{"compound": "RbNaV2O6", "space_group": "C2/c", "method": "r2SCAN shifted to the HSE06 gap", "index of refraction at 589 nm for light polarized 7° from the c-axis": 1.82, "refractive index nearly perpendicular to (100) at a wavelength of 589 nm": 1.94, "index of refraction for b-polarized light (589 nm)": 1.94}
{"compound": "LiCoP3O9", "space_group": "P212121", "method": "HSE06", "max. abs. magnetic moment per Co atom (within atomic spheres) [μB]": 2.66}
{"compound": "Hg3Tl2S2", "space_group": "Cmmm", "method": "r2SCAN+rVV10", "electron effective mass along c [m0]": 0.21, "a-axis electron effective mass [m0]": 0.40, "effective electron mass in the b direction [m0]": 2.1}
{"compound": "LiSr2Al(CN2)4", "space_group": "C2/c", "method": "HSE06", "theoretical Eg (with SOC) [eV]": 4.84}
{"compound": "BaYAgS3", "space_group": "C2/m", "method": "r2SCAN+rVV10", "zz component of the Y electric-field-gradient tensor in its principal axis system [×10²¹ V/m²]": -2.04, "EFG asymmetry parameter η at the Y site": 0.45}
{"compound": "Ca2NiB10", "space_group": "Pbam", "method": "r2SCAN", "enthalpy of formation [eV/atom]": -0.46}
{"compound": "Ag8Au2Zn", "space_group": "C2/m", "method": "r2SCAN", "wavelength at the reflectance minimum [nm]": 400, "reflectivity at the dip wavelength [%]": 30}
{"compound": "MgZnSe2", "space_group": "P3m1", "method": "r2SCAN shifted to the HSE06 gap", "theoretical blueshift of the absorption onset from the bandgap [eV]": 0.05, "absorption threshold for vertical transitions at α = 10 μm⁻¹ [eV]": 3.68, "absorption coefficient at 589 nm from direct transitions [per μm]": 0.00, "ideal solar cell efficiency for a 0.5 μm thick absorber with direct absorption only [%]": 14.2}
{"compound": "C3H12Li2N6O7S", "space_group": "C2/c", "method": "r2SCAN + spin-orbit coupling", "electronic band gap at the r2SCAN+SOC level [eV]": 6.03}
{"compound": "Cs3KZn2F9", "space_group": "P-3m1", "method": "r2SCAN", "magnetic moment per atom [μB/atom]": 0.07}
{"compound": "SrCaCu2H6", "space_group": "C2/c", "method": "r2SCAN", "conduction-band effective mass [m0]": 0.38}
{"compound": "TaV2Rh", "space_group": "P4_2/mmc", "method": "r2SCAN", "imaginary part of the interband dielectric function at 3 eV": 18, "imaginary part of the interband dielectric function at 5 eV": 11}
{"compound": "Y8GeAs3Te4", "space_group": "R-3m", "method": "r2SCAN+rVV10", "centre of gravity of the occupied As 4s states with respect to the Fermi energy [eV]": -11.37, "As 4p orbital occupancy per atom": 4.0, "centre of gravity of the occupied As 4p states with respect to the Fermi energy [eV]": -3.28, "Te 5s orbital occupancy per atom": 1.6, "centre of gravity of the occupied Te 5s states with respect to the Fermi energy [eV]": -12.48, "Te 5p orbital occupancy per atom": 4.6}
{"compound": "Ca2Au15Sb2", "space_group": "R-3m", "method": "r2SCAN", "imaginary part of the interband dielectric function at 0.5 eV": 110, "imaginary part of the interband dielectric function at 0.75 eV": 60, "imaginary part of the interband dielectric function at 1 eV": 45, "imaginary part of the interband dielectric function at 1.25 eV": 32, "imaginary part of the interband dielectric function at 1.5 eV": 23, "imaginary part of the interband dielectric function at 2 eV": 14}
{"compound": "CdSb2S3Br2", "space_group": "C2/m", "method": "r2SCAN+rVV10", "distance to the convex hull [meV/atom]": 6, "cohesion energy [eV/atom]": 2.98, "density ρ [g/cm3]": 4.80, "formation energy per atom including spin-orbit coupling [eV/atom]": -0.587}
{"compound": "C6H10N2O2", "space_group": "P-1", "method": "HSE06", "theoretical VBM–CBM gap [eV]": 5.94}
{"compound": "C11H10BrF3N2O3S", "space_group": "P-1", "method": "r2SCAN+rVV10", "F 2p orbital occupancy per atom": 5.1, "band center ε_2p − E_VBM of occupied F states [eV]": -5.63}
{"compound": "CuAu3Zn4", "space_group": "R-3m", "method": "r2SCAN", "imaginary part of the interband dielectric function at 0.5 eV": 53, "imaginary part of the interband dielectric function at 0.75 eV": 27, "imaginary part of the interband dielectric function at 1 eV": 9.7, "imaginary part of the interband dielectric function at 1.25 eV": 4.9, "imaginary part of the interband dielectric function at 1.5 eV": 3.2, "imaginary part of the interband dielectric function at 2 eV": 6.4}
{"compound": "Sc2Se", "space_group": "P63/mmc", "method": "HSE06", "theoretical VBM–CBM gap [eV]": 0.00}
{"compound": "TiCoRuGe", "space_group": "F-43m", "method": "r2SCAN", "average volume per atom [Å³ per atom]": 13.2}
{"compound": "Mg2IrPt", "space_group": "P4/mmm", "method": "r2SCAN", "resistivity × MFP, worst axis [×10⁻¹⁶ Ω m²]": 13.8}
{"compound": "CaAgSF", "space_group": "P4/nmm", "method": "r2SCAN", "shear modulus of elasticity [GPa]": 33.0, "Young's modulus E [GPa]": 85.9, "Poisson ratio": 0.30, "density ρ [g/cm3]": 4.83, "incompressibility K [GPa]": 71.6, "AU": 0.14}
{"compound": "NbV5Sn2", "space_group": "P-4m2", "method": "r2SCAN + spin-orbit coupling", "m_orb(Nb) for M ∥ [1 −1 0] [μB]": -0.005, "m_orb(Nb) for M ∥ [110] [μB]": -0.005}
{"compound": "BaCa2YPt", "space_group": "P4/mmm", "method": "r2SCAN", "total spin mag. moment incl. SO coupling [μB per formula unit]": 0.25}